| compound | symmetry | system | theory | result | experimental value |
|---|---|---|---|---|---|
| lonsdaleite (C) | P63/mmc | - | PBE0@PBE | calculated direct gap E_g,dir 6.964 eV | C (diamond, Fd-3m): smallest direct gap = 7.3 eV |
| Mg2Co3O5 | No. 44 | - | PBEsol | magnetization M 0.89 μB/atom | - |
| YSc2In2N5 | No. 160 | +3% equibiaxial strain in (0001) | PBEsol | calculated direct gap E_g,dir 1.794 eV | - |
| Zn2SSe | Cm | - | r²SCAN | mean atomic volume 21.1 A^3/atom | - |
| ordered Nb0.5Ta0.5 | No. 123 | - | MACE-MPA-0 (machine-learned potential) | mean atomic volume 18.6 A^3/atom | - |
| Hg3Sb2 | No. 224 | - | PBEsol | enthalpy of formation 0.22 eV atom⁻¹ | - |
| ZnC2Se2 | No. 7 | pressure: 6 GPa | PBEsol | calculated energy gap 0.00 eV | - |
| MgCdZn2O4 | No. 5 | ordered variant in C2 | LDA | mean atomic volume 13.1 A^3/atom | - |